Compound	Case	Functional	Remark	log10(k′/s⁻¹), with k′ the pseudo-first-order rate constant at 100 Pa co-reactant and 200 °C	log10(k′/s⁻¹), with k′ the pseudo-first-order rate constant at 100 Pa co-reactant and 300 °C	log10(k′/s⁻¹), with k′ the pseudo-first-order rate constant at 100 Pa co-reactant and 400 °C
gas-phase reaction MoBr5 + NH3 → MoBr4(NH2) + HBr	-	transition-state theory on CCSD(T)//PBE0-D3(BJ)	not checked against measurements; the barrier from the reactants' complex may be much higher	-2.5	-1.8	-1.2
gas-phase reaction Ge(Me-amd)2 + H2O → Ge(OH)(Me-amd) + HMe-amd	Me-amd: N,N'-dimethylacetamidinato	transition-state theory on PBE0-D3(BJ)	not checked against measurements; the barrier from the reactants' complex may be much higher	-4.1	-3.0	-2.2